DFT results

DFT-LDA predicts that neutral antisite germanium on the magnesium sublattice (GeMg) in antifluorite Mg2Ge (calculated in a cell of 24 atoms) has a computed gap between filled and empty levels of 0.000 eV.

LAK gives Al5 Pt1 Rh4 [P4/mmm] a density of states within about 0.4 eV of the Fermi level of 0.292 states/eV per atom.

HSE gives Al1 B2 Ga2 P5 [Cm] a computed smallest direct gap of 1.681 eV.

r2SCAN+SOC predicts that a (10-10)-oriented Ga3 Rh2 Ru1 Sc3 surface [P-62m] (d_slab = 12.6 Å) has a density of states within about 0.2 eV of the Fermi level of 0.584 states/eV per atom.

DFT-LDA gives a (11-20)-oriented Cd4 Hg1 Se5 surface [R3m] (d_slab = 4.3 Å) an electron affinity of 4.07 eV.

r²SCAN gives the neutral oxygen vacancy (VO) in N2 O1 Ta1 Y1 [Pmc21] (40-atom supercell, referenced to the pure elements) a defect formation energy of 5.65 eV.

PET-MAD-S 1.6 (machine-learned potential) gives PtPd2Ge4 [R-3m] a bulk modulus of 111 GPa.

MS0 predicts that InAlGa6Sb8 [Pm] (middle pair) (remark: doubtful: it includes the strain energy of another functional's geometry) has an interaction energy of the pair (negative for attraction) of 0.009 eV.

r²SCAN gives a (110)-oriented Be2 Se1 Te1 surface [I-42d] (d_slab = 5.7 Å) an ionization energy of 5.96 eV.

GGA-PBEsol predicts that the neutral titanium vacancy (VTi) (site 2 of 2) in O8 Ti3 Zr1 [P-4m2] (calculated in a cell of 48 atoms) has a net spin moment of the cell of 3.962 μB and a largest spin moment on one atom of 0.646 μB.

PET-OMat-S (machine-learned potential) gives platinum-site antimony (SbPt) (11-fold site) in Pt2 Si1 [P31m] (sublattice concentration 1/18) a substitution energy of 1.78 eV.

HSE predicts that a (001)-oriented F6 Pb2 Sr1 surface [Immm] (d_slab = 12.4 Å) has an ionization energy of 7.10 eV.